Simulation summary

compound, case, method, remark, N_s↑ − N_s↓ in the atom's PAW sphere [electrons], spin-up minus spin-down p occupancy of the atom's PAW sphere [electrons], net spin of d character in the atom's projector augmented-wave sphere [electrons]
underdense amorphous InGaZnO4 of density 5.53 g/cm³, "Zn atom (neighbours O at 1.86, 1.96 and 2.04 Å; nearest metal Ga at 2.76 Å; 2.26 Å from the defect) at an O vacancy with one H 2.6 Å away (charge 0; as H on metal; the missing O was bonded to 1 Ga and 3 Zn; the metals nearest to the vacant site are Ga at 2.0 Å, Zn at 2.3 Å, Zn at 2.6 Å, Zn at 2.8 Å and Zn at 3.3 Å)", LAK on r2SCAN geometries, a learned potential made the glass; the structure isn't a minimum in HSE06; it may ionize in a larger cell; this form is never the stable one in HSE06, 0.029, 0.025, 0.007
amorphous In-Ga mixed oxide with a molar In-to-Ga ratio of 1:5, "Ga atom (neighbours O at 1.82, 1.86, 1.87 and 1.94 Å; nearest metal Ga at 2.99 Å; 4.05 Å from the defect) at an O vacancy holding one H (charge 0; as H on metal; the missing O was bonded to 3 Ga; nearest metals Ga at 2.1 Å, Ga at 2.3 Å, Ga at 2.5 Å, Ga at 3.2 Å and In at 3.4 Å)", HSE06 on r2SCAN geometries, a learned potential made the glass; this form is never the stable one in HSE06, 0.013, 0.020, 0.011
amorphous In-Zn mixed oxide with a molar In-to-Zn ratio of 2:1, "In atom (neighbours O at 2.02, 2.07, 2.10, 2.29 and 2.37 Å; nearest metal Zn at 2.78 Å; 2.72 Å from the defect) at an O vacancy with one H 3.6 Å away (charge 0; as H on metal; the missing O was bonded to 3 In; the metals nearest to the vacant site are In at 2.0 Å, In at 2.0 Å, In at 2.7 Å, In at 3.4 Å and In at 3.5 Å)", r2SCAN meta-GGA, a learned potential made the glass; it may ionize in a larger cell; this form is never the stable one in HSE06, -0.002, 0.002, 0.005
amorphous Ga-Zn mixed oxide with a molar Ga-to-Zn ratio of 2:1, "Ga atom (neighbours O at 1.84, 1.86 and 1.87 Å; H at 1.60 Å; nearest metal Zn at 3.06 Å; 1.6 Å from the defect) at an O vacancy holding one H (charge 0; as H on metal; the missing O was bonded to 2 Ga and 1 Zn; nearest metals Ga at 1.8 Å, Ga at 2.0 Å, Zn at 2.4 Å, Ga at 3.6 Å and Ga at 3.6 Å)", LAK on r2SCAN geometries, a learned potential made the glass; it may ionize in a larger cell; this form is never the stable one in HSE06, 0.037, 0.034, 0.002